First-principles data

Formula  System  Theory  Remark  Result
amorphous In-Zn-O with In:Zn = 1:5  In atom (bonded to 5 O at 2.03 to 2.27 Å), pristine, quenched model 1  HSE06 on r2SCAN geometries  such values missed their lab check, which had only other elements; a learned potential made the glass  ¹¹⁵In nuclear quadrupole coupling constant (C_Q) -341 MHz
amorphous InGaZnO4 of low density (4.75 g/cm³)  In atom (with a share of the trapped electrons; neighbours O at 2.13, 2.16, 2.16 and 2.20 Å; nearest metal In at 2.84 Å; 1.89 Å from the defect) at an O vacancy holding one H (charge -1; as H on metal; the missing O was bonded to 3 In; nearest metals In at 1.6 Å, In at 1.9 Å, In at 2.1 Å, Zn at 3.0 Å and Zn at 3.3 Å)  r²SCAN  such values missed their lab check, which had only other elements; a learned potential made the glass; it may ionize in a larger cell; metals trap two of the electrons, and in HSE06 such forms are almost never as stable as charge +1; the sign means little, as η is near 1  ¹¹⁵In nuclear quadrupole coupling constant (C_Q) 131 MHz; asymmetry parameter of the nuclear quadrupole interaction 0.93
amorphous mixed oxide of indium, gallium and zinc in the atomic proportions 4:1:1  In atom (bonded to 5 O at 2.05 to 2.19 Å) (the higher in coupling of 2 such), pristine, quenched model 4  r2SCAN with semicore states  such values missed their lab check, which had only other elements; a learned potential made the glass  ¹¹⁵In nuclear quadrupole coupling constant (C_Q) 115 MHz
amorphous mixed oxide of indium, gallium and zinc in the atomic proportions 3:1:2  In atom (bonded to 6 O; to 5 O without the defect; 3.42 Å from the defect) at interstitial H (charge -1; as a hydroxyl; nearest metals Ga at 2.3 Å, In at 2.7 Å, In at 2.7 Å, Zn at 3.1 Å and In at 3.2 Å)  LAK on r2SCAN geometries  such values missed their lab check, which had only other elements; a learned potential made the glass; metals trap two of the electrons, and in HSE06 such forms are almost never as stable as charge +1; includes a lasting rearrangement of the glass  ¹¹⁵In nuclear quadrupole coupling constant (C_Q) 141 MHz
amorphous In-Ga-Zn oxide (In:Ga:Zn = 4:2:3)  In atom (bonded to 5 O at 2.10 to 2.20 Å), defect-free, quenched sample 3  r2SCAN with semicore states  such values missed their lab check, which had only other elements; a learned potential made the glass  ¹¹⁵In nuclear quadrupole coupling constant (C_Q) 219 MHz
amorphous In-Zn-O with In:Zn = 5:1  In atom (bonded to 5 O; 2.85 Å from the defect) at interstitial H (charge -1; as a hydroxyl; nearest metals In at 2.4 Å, In at 2.7 Å, In at 2.7 Å, In at 2.7 Å and In at 2.8 Å)  LAK on r2SCAN geometries  such values missed their lab check, which had only other elements; a learned potential made the glass; it may ionize in a larger cell; metals trap two of the electrons, and in HSE06 such forms are almost never as stable as charge +1  ¹¹⁵In nuclear quadrupole coupling constant (C_Q) 164 MHz
amorphous In-Ga-Zn oxide (In:Ga:Zn = 2:1:1)  In atom (bonded to 6 O; 2.46 Å from the defect) at an O vacancy (charge +2; the missing O was bonded to 3 In; nearest metals In at 2.2 Å, In at 2.5 Å, Ga at 2.7 Å, Zn at 2.7 Å and Zn at 2.8 Å)  LAK on r2SCAN geometries  such values missed their lab check, which had only other elements; a learned potential made the glass; includes a lasting rearrangement of the glass  ¹¹⁵In nuclear quadrupole coupling constant (C_Q) 209 MHz
amorphous In-Ga-Zn oxide (In:Ga:Zn = 2:2:1)  In atom (bonded to 4 O at 2.05 to 2.20 Å), defect-free, quenched sample 7  r²SCAN  such values missed their lab check, which had only other elements; a learned potential made the glass  ¹¹⁵In nuclear quadrupole coupling constant (C_Q) 300 MHz; asymmetry parameter of the nuclear quadrupole interaction 0.49
amorphous mixed oxide of indium, gallium and zinc in the atomic proportions 5:1:3  In atom (neighbours O at 2.04, 2.12, 2.23 and 2.28 Å; H at 1.86 Å; nearest metal Zn at 3.09 Å; 1.86 Å from the defect) at an O vacancy holding two H (charge 0; as two H on metals; the missing O was bonded to 3 In and 1 Zn; nearest metals In at 1.9 Å, In at 2.5 Å, In at 2.5 Å, Zn at 2.6 Å and In at 3.6 Å)  r²SCAN  such values missed their lab check, which had only other elements; a learned potential made the glass  ¹¹⁵In nuclear quadrupole coupling constant (C_Q) -248 MHz; asymmetry parameter of the nuclear quadrupole interaction 0.35
In2O3 in the amorphous state  In atom (bonded to 5 O; 2.71 Å from the defect) at an O vacancy (charge 0; the missing O was bonded to 4 In; nearest metals In at 1.6 Å, In at 2.1 Å, In at 2.1 Å and In at 2.7 Å)  r²SCAN  such values missed their lab check, which had only other elements; a learned potential made the glass; it may ionize in a larger cell  ¹¹⁵In nuclear quadrupole coupling constant (C_Q) 342 MHz; asymmetry parameter of the nuclear quadrupole interaction 0.29
amorphous In-Ga-O with In:Ga = 3:1  In atom (bonded to 6 O; 3.59 Å from the defect) at an O vacancy holding two H (charge 0; as two H on metals; the missing O was bonded to 1 In and 2 Ga; nearest metals Ga at 1.8 Å, In at 2.2 Å, Ga at 2.5 Å, Ga at 2.9 Å and Ga at 3.5 Å)  r²SCAN  such values missed their lab check, which had only other elements; a learned potential made the glass  ¹¹⁵In nuclear quadrupole coupling constant (C_Q) 224 MHz; asymmetry parameter of the nuclear quadrupole interaction 0.87